r2SCAN+rVV10 predicts that the etch step (*Ge)2(*GeH)GeH + CF2(g) → (*Ge)(*GeH)GeH-CF2-*Ge (CF2 inserting into the Ge-Ge back bond) on (2×1)-reconstructed Ge(100) surface with each dimer atom capped by a single H (periodic slab with a lateral area of 1.28 nm²) (remark: its k-points omit Γ, so the gap may be too wide) has a vacuum-referenced highest occupied eigenvalue of the slab prior to the step of -4.93 eV and a lowest unoccupied level of the slab relative to the vacuum level before reaction of -3.54 eV.
r2SCAN+rVV10 gives the etch step (*O)3SiF + HCl(g) → (*O)2SiClF + *OH (HCl breaking the Si-O back bond) on amorphous SiO2 surface with 1.4 free OH/nm² (central Si with r(Si–F) = 1.58 Å and r(Si–O) = 1.62, 1.64, 1.66 Å before reaction, scissile bond 1.66 Å, A_cell = 1.45 nm²) (remark: one patch of a glass that a learned potential made; one site of one small amorphous model; the surface is metastable, as it has a lower form) a vacuum-referenced highest occupied eigenvalue of the slab prior to the step of -8.06 eV, a lowest unoccupied level of the slab relative to the vacuum level before reaction of -2.29 eV and a dipole change Δμ per cell along the outward surface normal (TS minus starting surface) of -0.02 e Å.
r2SCAN+rVV10 gives the etch step Cl2(g) → Cl (on the site's neighbour Ge and the site's own Ge) + Cl (on the site's own Ge), with the surface's Ge-Ge parted (the first reaction of Cl2 near the Ge-Si back bond of (*Ge)(*Si)GeCl2; once the site has reacted with 1 Cl2) on Si0.5Ge0.5(100)-(2×1), with one Cl on each dimer atom (at a site with one Ge that starts bonded to Cl at 2.18, Cl at 2.27, Si at 2.44 and Ge at 2.52 Å, 1.22 nm² cell) (remark: includes the strain of a crowded layer; its k-points omit Γ, so the gap may be too wide; one random arrangement of the alloy) a vacuum-referenced highest occupied eigenvalue of the slab prior to the step of -6.28 eV and a lowest unoccupied level of the slab relative to the vacuum level before reaction of -4.85 eV.
r2SCAN+rVV10 gives the etch step H2O2(g) → H2O (near the surface, with no covalent bond to it) + O (on the site's own Si and its neighbour Si), with the surface's Si-Si parted (the first reaction of H2O2 near the Si-O back bond of (*O)(*Si)(*SiH)SiH; O inserted in one of its back bonds) on (2×1)-reconstructed Si(100) surface with each dimer atom capped by a single H (periodic slab with a lateral area of 1.18 nm²) (remark: its k-points omit Γ, so the gap may be too wide) a vacuum-referenced highest occupied eigenvalue of the slab prior to the step of -5.34 eV and a lowest unoccupied level of the slab relative to the vacuum level before reaction of -3.49 eV.
r2SCAN+rVV10 predicts that the etch step (*N)2(*NH)SiBr + HF(g) + H2O(g) → (*N)2SiBrF···*NH2 + H2O(g) (HF adding across the Si-N back bond (to *NH), with H2O as the proton's relay) on β-Si3N4(0001) with surface group densities of 6.0 nm⁻² for NH2 and 6.0 nm⁻² for NH (periodic slab with a lateral area of 1.50 nm²) has a vacuum-referenced highest occupied eigenvalue of the slab prior to the step of -4.57 eV and a lowest unoccupied level of the slab relative to the vacuum level before reaction of -0.64 eV.
r2SCAN+rVV10 predicts that the etch step *AlF + HF(g) → *AlF-F + H (on 1 O) (HF splitting its H-F bond) on Al2O3 (amorphous, F coverage 7.2 nm⁻²) (at a site with one Al that starts bonded to F at 1.78, O at 1.80, O at 1.88, O at 1.88 and O at 1.88 Å, 1.11 nm² cell) (remark: one patch of a glass that a learned potential made; one site of one small amorphous model; the surface is metastable, as it has a lower form) has a vacuum-referenced highest occupied eigenvalue of the slab prior to the step of -8.39 eV, a lowest unoccupied level of the slab relative to the vacuum level before reaction of -3.91 eV and a dipole change Δμ per cell along the outward surface normal (TS minus starting surface) of -0.03 e Å.
r2SCAN+rVV10 predicts that a full inhibitor layer of acetic acid (bound by AcOH + OH* → C2H3O2* + H2O) on a-Ta2O5 (4.7 OH/nm²) (1.27 nm² supercell, coverage of 3.9 molecules/nm²) (remark: one patch of a glass that a learned potential made; the slab has a lower form) has a vacuum-aligned highest occupied level of the slab of -5.87 eV and a lowest unoccupied state of the slab, referenced to vacuum of -2.81 eV.
HSE06-D3(BJ)//r2SCAN+rVV10 predicts that the (110) surface of ZnF2 (lateral cell area of 1.65 nm²) has a highest occupied energy level of the slab with respect to vacuum of -9.63 eV and an absolute conduction band edge energy of the slab (vacuum scale) of -4.08 eV.
r2SCAN+rVV10 predicts that the etch step *Zn + *OH + HBr(g) → *Zn-Br + H2O(g) (HBr turning OH into H2O) on hydroxylated wurtzite ZnO(0001), with 5.6 bridging OH per nm² (periodic slab with a lateral area of 1.08 nm²) (remark: the polar slab has an unscreened field) has a vacuum-referenced highest occupied eigenvalue of the slab prior to the step of -4.23 eV, a lowest unoccupied level of the slab relative to the vacuum level before reaction of -2.70 eV, a highest occupied energy level of the slab relative to vacuum after the reaction step and removal of any gaseous product of -5.23 eV and a lowest unoccupied energy level of the slab relative to vacuum after the reaction step and removal of any gaseous product of -3.63 eV.
r2SCAN+rVV10 predicts that an inhibitor layer of 3-hexyne (bound by hexyne + H* → C6H11*) on a-TiO2 (4.1 OH/nm²) (1.46 nm² supercell, coverage of 0.7 molecules/nm²) (remark: one patch of a glass that a learned potential made; sensitive to the site) has a vacuum-aligned highest occupied level of the slab of -5.69 eV and a lowest unoccupied state of the slab, referenced to vacuum of -4.45 eV.
r2SCAN+rVV10 gives the etch step *NH2 + *NH → *N + NH3(g) (NH3 forming from NH2 and a neighbouring NH; once the site has reacted with 3 HF) on clean GaN(10-10) surface (periodic slab with a lateral area of 0.99 nm²) (remark: the initial surface may have a lower form) a vacuum-referenced highest occupied eigenvalue of the slab prior to the step of -7.12 eV and a lowest unoccupied level of the slab relative to the vacuum level before reaction of -5.05 eV.
r2SCAN+rVV10 predicts that hydroxylated monoclinic HfO2(001), with 7.6 bridging OH per nm², after replacing 3.8 OH per nm² by F (1.05 nm² cell) has a highest occupied energy level of the slab with respect to vacuum of -7.87 eV and an absolute conduction band edge energy of the slab (vacuum scale) of -3.04 eV.
r2SCAN+rVV10 gives the etch step (*NH)2(*O)SiF + HF(g) + H2O(g) → (*NH)(*O)SiF2 + *NH2 + H2O(g) (HF breaking the Si-N back bond, with H2O as the proton's relay) on amorphous Si2N2O with 1.7 × 10¹⁴ NH2/cm², 3.4 × 10¹⁴ OH/cm² and 3.4 × 10¹⁴ NH/cm² (Si site with initial bond lengths Si–F 1.59 Å, Si–O 1.64 Å, Si–N 1.69 and 1.71 Å, 1.71 Å bond cleaved, 1.18 nm² cell) (remark: one patch of a glass that a learned potential made; one site of one small amorphous model; the surface is metastable, as it has a lower form) a vacuum-referenced highest occupied eigenvalue of the slab prior to the step of -5.53 eV, a lowest unoccupied level of the slab relative to the vacuum level before reaction of -1.09 eV, a dipole change Δμ per cell along the outward surface normal (TS minus starting surface) of -0.10 e Å and a Hirshfeld charge of the reacting N in the TS of -0.28 e.
r2SCAN+rVV10 gives the etch step *AlF + *NH + HF(g) + HF(g) → *AlF-F + *NH-H + HF(g) (HF splitting its H-F bond over AlF and NH, with a second HF as the proton's relay) on AlN(10-10) with all outermost Al and N atoms singly capped by F and H respectively (periodic slab with a lateral area of 0.93 nm²) a vacuum-referenced highest occupied eigenvalue of the slab prior to the step of -8.55 eV, a lowest unoccupied level of the slab relative to the vacuum level before reaction of -3.28 eV and a dipole change Δμ per cell along the outward surface normal (TS minus starting surface) of 0.13 e Å.
r2SCAN+rVV10 gives a neutral Y atom on Al's site in clean AlN(11-20) slab (periodic cell with a 1.07 nm² cross section) (remark: its k-points omit Γ, so the gap may be too wide) a highest occupied level of the slab (with Y in the third atomic layer, relative to vacuum) of -5.97 eV, a lowest unoccupied level of the slab (with Y in the third atomic layer, relative to vacuum) of -2.04 eV, a highest occupied level of the slab (with Y in the fourth atomic layer, relative to vacuum) of -5.97 eV and a lowest unoccupied level of the slab (with Y in the fourth atomic layer, relative to vacuum) of -2.11 eV.
r2SCAN+rVV10 gives the reaction H2S → SH* + H* (dissociative adsorption) on adsorbate-free amorphous InGaZnO4 (periodic cell with a 1.16 nm² cross section) (remark: one patch of a glass that a learned potential made) a position of the slab's highest filled level on the vacuum scale prior to the reaction step of -7.24 eV, a slab LUMO energy relative to vacuum before the reaction step of -5.32 eV and a change in the cell's outward dipole (with the products adsorbed, from the surface before the step) of 0.43 e Å.